Calculated properties

When the surface reaction CH₃CH(CH₃)OH_ads → CH₃CH(CH₃)O_ads + H_ads on single-crystal Ru(0001) is calculated with harmonic transition-state theory on optB88-vdW//rev-vdW-DF2 (remark: the same calculation in rev-vdW-DF2 missed its lab check on barriers), the log10 of the forward rate constant in s⁻¹ (200 °C) is 7.1, the log10 of the forward rate constant in s⁻¹ (300 °C) is 8.1, the log10 of the forward rate constant in s⁻¹ (400 °C) is 8.8, the log10 of the backward rate constant in s⁻¹ (300 °C, per site at unit coverages) is 1.2 and the log10 of the reaction probability per collision from the gas (300 °C) is -0.5.
We ran harmonic transition-state theory on optB88-vdW//rev-vdW-DF2 on the reaction Rh(CH2CHCCH2)(Cp)* → Rh(Cp)* + CH2CHCCH2* on Rh(111) (remark: the same calculation in rev-vdW-DF2 missed its lab check on barriers) and found that its log10 of the forward rate constant in s⁻¹ (200 °C) is 11.7, its log10 of the forward rate constant in s⁻¹ (300 °C) is 11.9, its log10 of the forward rate constant in s⁻¹ (400 °C) is 12.0 and its log10 of the backward rate constant in s⁻¹ (300 °C, per site at unit coverages) is 11.8.
When the MoOCl₃* + Zn* → MoOCl₂* + ZnCl* step on the (110) surface of Mo is calculated with harmonic transition-state theory on RPBE//rev-vdW-DF2 (remark: only an estimate, as no saddle converged), the log10 of the forward rate constant in s⁻¹ (200 °C, per site at unit coverages) is 6.3, the log10 of the forward rate constant in s⁻¹ (300 °C, per site at unit coverages) is 7.4, the log10 of the forward rate constant in s⁻¹ (400 °C, per site at unit coverages) is 8.2 and the log10 of the backward rate constant in s⁻¹ (300 °C, per site at unit coverages) is 6.5.
We ran harmonic transition-state theory on rev-vdW-DF2 on the reaction W(OH)F4* → WF4* + OH* on Si-terminated tetragonal WSi2(112) (remark: this method missed its lab check on barriers) and found that its log10 of the forward rate constant in s⁻¹ (200 °C) is 11.1, its log10 of the forward rate constant in s⁻¹ (300 °C) is 11.5, its log10 of the forward rate constant in s⁻¹ (400 °C) is 11.8 and its log10 of the backward rate constant in s⁻¹ (300 °C, per site at unit coverages) is 8.4.
When the surface reaction Al(C₂H₅)₂Br* → Al(C₂H₅)₂* + Br* on the Al-terminated γ-TiAl(110) surface is calculated with harmonic transition-state theory on RPBE//rev-vdW-DF2 (remark: a reactant or product has no intact minimum; further bonds break past the saddle), the log10 of the forward rate constant in s⁻¹ (200 °C) is 11.0, the log10 of the forward rate constant in s⁻¹ (300 °C) is 11.3, the log10 of the forward rate constant in s⁻¹ (400 °C) is 11.5 and the log10 of the reaction probability per collision from the gas (300 °C) is -3.3.
We ran harmonic transition-state theory on rev-vdW-DF2 on cleavage of boron from surface-bound BBB, with B2 and B both staying adsorbed, on Al₃Ti(110) terminated by aluminum (remark: this method missed its lab check on barriers; the surface itself rearranges; the saddle has no imaginary mode on a rigid slab) and found that its log10 of the forward rate constant in s⁻¹ (200 °C) is -0.4, its log10 of the forward rate constant in s⁻¹ (300 °C) is 1.9, its log10 of the forward rate constant in s⁻¹ (400 °C) is 3.6 and its log10 of the backward rate constant in s⁻¹ (300 °C, per site at unit coverages) is 8.1.
We ran harmonic transition-state theory on RPBE//rev-vdW-DF2 on the reaction SiHF2* → SiF2* + H* on Co/Si-terminated CoSi(100) (remark: a stray imaginary mode, so a lower structure may lie near; no saddle was found on the path) and found that its log10 of the forward rate constant in s⁻¹ (200 °C) is 12.8, its log10 of the forward rate constant in s⁻¹ (300 °C) is 13.1, its log10 of the forward rate constant in s⁻¹ (400 °C) is 13.1 and its log10 of the backward rate constant in s⁻¹ (300 °C, per site at unit coverages) is 12.6.
When the elementary step Ti(NH)I₃* + H* → Ti(NH)I₂* + HI* on N/Ti-terminated TiN(100) is calculated with harmonic transition-state theory on RPBE//rev-vdW-DF2 (remark: only an estimate, as no saddle converged), the log10 of the forward rate constant in s⁻¹ (200 °C, per site at unit coverages) is -2.5, the log10 of the forward rate constant in s⁻¹ (300 °C, per site at unit coverages) is 0.2, the log10 of the forward rate constant in s⁻¹ (400 °C, per site at unit coverages) is 2.2 and the log10 of the backward rate constant in s⁻¹ (300 °C, per site at unit coverages) is 10.6.
We ran harmonic transition-state theory on optB88-vdW//rev-vdW-DF2 on the reaction C2H4* → CH2CH* + H* on Si-terminated ZrSi2(021) (axes c < a < b) (remark: the same calculation in rev-vdW-DF2 missed its lab check on barriers; the barrier may be too low, as DFT didn't follow the whole path) and found that its log10 of the forward rate constant in s⁻¹ (200 °C) is 4.5, its log10 of the forward rate constant in s⁻¹ (300 °C) is 6.0, its log10 of the forward rate constant in s⁻¹ (400 °C) is 7.0, its log10 of the backward rate constant in s⁻¹ (300 °C, per site at unit coverages) is 1.9 and its log10 of the reaction probability per collision from the gas (300 °C) is -1.0.
We ran harmonic transition-state theory on r2SCAN+rVV10//rev-vdW-DF2 on the reaction CH3C(CH2)NC(CH3)NC(CH2)CH2* → CH2C(CH2)NC(CH3)NC(CH2)CH2* + H* on Ni-terminated δ-Ni2Si(100) (axes b < a < c) (remark: the same calculation in rev-vdW-DF2 missed its lab check on barriers) and found that its log10 of the forward rate constant in s⁻¹ (200 °C) is 6.1, its log10 of the forward rate constant in s⁻¹ (300 °C) is 7.2, its log10 of the forward rate constant in s⁻¹ (400 °C) is 8.0 and its log10 of the backward rate constant in s⁻¹ (300 °C, per site at unit coverages) is 8.7.
When the surface reaction IrCl(CO)₂_ads → Ir(CO)₂_ads + Cl_ads on single-crystal Ir(111) is calculated with harmonic transition-state theory on rev-vdW-DF2 (remark: this method missed its lab check on barriers), the log10 of the forward rate constant in s⁻¹ (200 °C) is 9.9, the log10 of the forward rate constant in s⁻¹ (300 °C) is 10.5, the log10 of the forward rate constant in s⁻¹ (400 °C) is 11.0 and the log10 of the backward rate constant in s⁻¹ (300 °C, per site at unit coverages) is 10.9.
When SiH₃I* → SiH₂I* + H* on Ru/Si-terminated RuSi(110) with the CsCl structure is calculated with harmonic transition-state theory on optB88-vdW//rev-vdW-DF2 (remark: the same calculation in rev-vdW-DF2 missed its lab check on barriers; a pose with a barely broken bond is lower; it probably has a faster way to split), the log10 of the forward rate constant in s⁻¹ (200 °C) is 10.6, the log10 of the forward rate constant in s⁻¹ (300 °C) is 11.1 and the log10 of the forward rate constant in s⁻¹ (400 °C) is 11.5.
When H loss from adsorbed Mo(NH₂)Br₄ to give Mo(NH)Br₄* and H* on β-Mo₂N(001) with Mo/N termination is calculated with harmonic transition-state theory on RPBE//rev-vdW-DF2, the log10 of the forward rate constant in s⁻¹ (200 °C) is 0.3, the log10 of the forward rate constant in s⁻¹ (300 °C) is 2.5, the log10 of the forward rate constant in s⁻¹ (400 °C) is 4.1 and the log10 of the backward rate constant in s⁻¹ (300 °C, per site at unit coverages) is 1.4.
When the transfer of a cyclo[CCHCHCHCH] ligand from Nb(cyclo[CCHCHCHCH])(CO)₄* to the Si-terminated NbSi₂(101̄2) surface, leaving Nb(CO)₄* is calculated with harmonic transition-state theory on rev-vdW-DF2 (remark: this method missed its lab check on barriers; the surface itself rearranges), the log10 of the forward rate constant in s⁻¹ (200 °C) is 4.1, the log10 of the forward rate constant in s⁻¹ (300 °C) is 6.2, the log10 of the forward rate constant in s⁻¹ (400 °C) is 7.6 and the log10 of the backward rate constant in s⁻¹ (300 °C, per site at unit coverages) is -2.5.
We ran harmonic transition-state theory on rev-vdW-DF2 on the reaction Mo(N(CH3)2)* → Mo(CH3NCH2)* + H* on Si-terminated Mo5Si3(110) (remark: this method missed its lab check on barriers; the barrier may be too low, as DFT didn't follow the whole path) and found that its log10 of the forward rate constant in s⁻¹ (200 °C) is 5.8, its log10 of the forward rate constant in s⁻¹ (300 °C) is 7.0, its log10 of the forward rate constant in s⁻¹ (400 °C) is 7.9 and its log10 of the backward rate constant in s⁻¹ (300 °C, per site at unit coverages) is 8.4.
We ran harmonic transition-state theory on r2SCAN+rVV10//rev-vdW-DF2 on Al(N(CH₃)₂)Br₂* decomposition to Al(N(CH₃)₂)Br* + Br* over the Al/Sc-terminated (111) surface of Al₃Sc (remark: the same calculation in rev-vdW-DF2 missed its lab check on barriers) and found that its log10 of the forward rate constant in s⁻¹ (200 °C) is 12.3, its log10 of the forward rate constant in s⁻¹ (300 °C) is 12.5, its log10 of the forward rate constant in s⁻¹ (400 °C) is 12.6, its log10 of the backward rate constant in s⁻¹ (300 °C, per site at unit coverages) is 9.9 and its log10 of the reaction probability per collision from the gas (300 °C) is 0.0.